Simulation summary

Crystal  System  Functional  Remark  Result
gaseous Mo(C2HF2N)(CO)5 (C2HF2N has SMILES [C-]#[N+]C(F)F)  from the crystal with space group P1̄, Z = 2 per primitive cell, hypothetical packing taken from the Cr analogue  rev-vdW-DF2  -  lowest harmonic frequency 3 cm^-1
substitutional Mo on Ru sites at the RuAl(110)/TaN(0001) interface (WC-type TaN, Ta-terminated)  energetically preferred site, 1.51 nm² of interface per solute atom, 6:10 surface cells matched at 24.7°, mismatch strain of 1.6% and -0.5% taken up by TaN  DFT (r2SCAN)  an idealized interface, with no sites tried inside the TaN  d_min(Mo-Al) at the Mo solute 2.64 Å; d_min(Mo-Ta) at the Mo solute 2.66 Å; d_min(Mo-Ru) at the Mo solute 2.72 Å; QTAIM charge of the Mo solute -0.52 e; atomic volume of the Mo solute (Voronoi) 15.3 Å^3